First-principles data

formula & space group & theory & result \\
\hline
AlInSc$_2$N$_4$ & P4/mmm, #123 & vdW-DF-cx & elastic tensor component C$_{13}$ 113.2 GPa; elastic tensor component C$_{33}$ 326.0 GPa; elastic tensor component C$_{44}$ 149.2 GPa; isotropic Poisson ratio (VRH) 0.210; polycrystalline longitudinal sound velocity 8.372 km s⁻¹; aggregate shear-wave velocity V$_S$ 5.071 km s⁻¹ \\
Ga$_3$InSe$_2$S$_2$ & P3m1, #156 & PBE+D3(BJ) & elastic tensor component C$_{13}$ 10.52 GPa; elastic tensor component C$_{33}$ 38.00 GPa; elastic tensor component C$_{44}$ 9.36 GPa; isotropic Poisson ratio (VRH) 0.251 \\
GaInHgTe$_4$ & I$\bar{4}$, #82 & DFT-PBE & elastic tensor component C$_{13}$ 18.74 GPa; elastic tensor component C$_{33}$ 34.95 GPa; elastic tensor component C$_{44}$ 18.70 GPa; isotropic Poisson ratio (VRH) 0.259; polycrystalline longitudinal sound velocity 2.580 km s⁻¹; aggregate shear-wave velocity V$_S$ 1.472 km s⁻¹ \\
Au$_3$AgO$_2$ & R$\bar{3}$m, #166 & AM05 & elastic tensor component C$_{13}$ 71.23 GPa; elastic tensor component C$_{33}$ 103.2 GPa; elastic tensor component C$_{44}$ 2.22 GPa; isotropic Poisson ratio (VRH) 0.446; polycrystalline longitudinal sound velocity 2.929 km s⁻¹; aggregate shear-wave velocity V$_S$ 0.917 km s⁻¹ \\